DFT results

Formula & Space group & Functional & Lowest zone-centre optic mode frequency (negative when imaginary) [cm-1] \\
\hline
tetragonal AuAlSe$_{2}$ & No. 84 & r²SCAN & 44.55 \\
Nb2WTiC4 & P3m1 & PET-OMat-S (machine-learned potential) & 68.44 \\